Computed values

CaScAlSiO6 in P21/c, no. 14; an estimate of Ce³⁺'s light (r2SCAN+U ΔSCF and a learned potential's force constants, scaled to measurement); estimated energy of Ce³⁺'s 5d-4f emission: 3.40 eV
Y2AgAuO4 in P-6m2, no. 187; HSE06; computed least direct gap: 3.68 eV; computed band gap with spin-orbit coupling: 3.25 eV
Ba4CaLaFe6O16 in Pmmm, no. 47; r2SCAN+U; largest atomic moment: 3.72 μB; magnetisation: 0.00 T; size of the spin polarisation at Fermi level: 0.00 %; lead of parallel spins over the best other order: -145 meV per magnetic atom
HgSn15S16(0 2 1) surface in Cmc21, no. 36; r2SCAN+rVV10; surface energy: 0.37 J/m2
HfTi2Ru2Ir in P-3m1; r2SCAN; volume: 15.4 Å³/atom
YCoSi2(1 1 0) surface in Cmcm, no. 63, without spin polarization; r2SCAN; work function: 3.26 eV
Mg3In2AlP3Se3 in Pmn21; a search for surface states (r2SCAN+rVV10); computed semilocal surface band gap: 2.21 eV
ZnGaSbTe in R3m, no. 160; r2SCAN+rVV10; density: 5.63 g/cm³; cohesive energy: 2.85 eV/atom